{"formula": "InGaZnO4 (amorphous, low density, 4.75 g/cm³)", "case": "O atom (neighbours Zn at 1.89 Å (which has 4 O), In at 2.07 Å (3 O), In at 2.15 Å (5 O); 2.95 Å from the defect) at an O vacancy holding one H (charge 0; as H on metal; the missing O was bonded to 2 In, 1 Ga and 1 Zn; nearest metals Zn at 2.0 Å, Ga at 2.2 Å, In at 2.6 Å, In at 2.9 Å and Ga at 3.2 Å)", "xc": "HSE06 on r2SCAN geometries", "remark": "a learned potential made the glass; this form is never the stable one in HSE06", "local s spin magnetization inside the PAW sphere [electrons]": 0.008, "α minus β p-electron population in the atom's PAW sphere [electrons]": 0.075}